Computed values

C15H13F (Cc) by r2SCAN+rVV10 → hole mass (along b) 13 m_e, hole mass (at 3° from [10−1]) 14 m_e, hole mass (along [101]) 48 m_e
Ga3AmB4O12 (C2) by r²SCAN → hole mass (along a) 29 m_e
ZrIn2BaCl8 (P2/m) by r2SCAN+rVV10 → hole mass (at 15° from the normal to the ab plane) 0.65 m_e, hole mass (along b) 1.4 m_e, hole mass (at 15° from a) 2.4 m_e
CaLaO4 (Cm) by r²SCAN → hole mass (at 20° from the normal to the ab plane) 1.5 m_e, hole mass (at 20° from a) 3.9 m_e, hole mass (along b) 5.7 m_e
W2AcTmN6 (C2/c) by r²SCAN → hole mass (at 23° from [10−1]) 0.76 m_e, hole mass (along b) 1.5 m_e, hole mass (at 9° from [101]) 2.8 m_e
MoRbCsSeS2 (C2/m) by r2SCAN+rVV10 → hole mass (along b) 2.2 m_e, hole mass (at 7° from the normal to the bc plane) 4.4 m_e, hole mass (at 7° from c) 5.3 m_e
Ti4La3SrO12 (P1) by r2SCAN+U → hole mass (normal to the ab plane) 4.8 m_e, hole mass (at 9° from [110]) 7.0 m_e, hole mass (at 10° from [1−10]) 9.4 m_e
Cu3Li5O6 (P1) by r²SCAN → hole mass (at 3° from [1−11]) 5.1 m_e, hole mass (at 23° from [10−1]) 25 m_e, hole mass (at 18° from b) 30 m_e
InAu2CuO6 (C2/c) by r2SCAN+rVV10 → hole mass (at 7° from a) 2.8 m_e, hole mass (along b) 3.6 m_e, hole mass (at 7° from the normal to the ab plane) 6.7 m_e
C15H14BrMnN2O3S (P-1) by r2SCAN+rVV10 → hole mass (at 11° from b) 24 m_e, hole mass (at 11° from the normal to the bc plane) 41 m_e
Nb3Ba7O15 (P1) by r²SCAN → hole mass (at 2° from a) 6.6 m_e, hole mass (at 21° from [01−1]) 25 m_e, hole mass (at 21° from [1−1−1]) 46 m_e
SnP3O9 (P312) by r²SCAN → hole mass (along c) 22 m_e
LaCN2F (P21/m) by r²SCAN → hole mass (at 13° from [10−1]) 0.62 m_e, hole mass (at 21° from the normal to the bc plane) 1.4 m_e, hole mass (along b) 3.2 m_e
fluoborite (Mg3BO3F3) by r²SCAN → hole mass (in the ab plane) 46 m_e, hole mass (along c) 49 m_e
C36H16F10O2 (P-1) by r2SCAN+rVV10 → hole mass (at 4° from a) 5.3 m_e
KBa2AcS4 (P2/m) by r2SCAN+rVV10 → hole mass (along b) 1.1 m_e, hole mass (at 6° from [101]) 1.5 m_e, hole mass (at 6° from [10−1]) 3.5 m_e
BiBaKO4 (I4mm) by r²SCAN → hole mass (in the ab plane) 5.5 m_e, hole mass (along c) 2.7 m_e
alpha-Tb2S3 by r²SCAN → hole mass (along c) 0.46 m_e, hole mass (along a) 0.88 m_e, hole mass (along b) 1.8 m_e
ReCsO4 (Pnma) by r²SCAN → hole mass (along b) 9.9 m_e, hole mass (along a) 37 m_e, hole mass (along c) 38 m_e
BaLaAuTeS2 (Cmcm) by r2SCAN+rVV10 → hole mass (along a) 0.26 m_e, hole mass (along c) 1.4 m_e, hole mass (along b) 11 m_e
O2ZrF5 (Cmmm) by r2SCAN+rVV10 → hole mass (along b) 0.93 m_e, hole mass (along c) 6.7 m_e, hole mass (along a) 18 m_e
Ca(O2)Cl2 (C2/m) by r2SCAN+rVV10 → hole mass (along b) 19 m_e
V2ZrSrO8 (C2/m) by r²SCAN → hole mass (along b) 1.3 m_e, hole mass (at 10° from [10−1]) 2.5 m_e, hole mass (along [101]) 8.9 m_e
V4AmY3O16 (C222) by r²SCAN → hole mass (along a) 16 m_e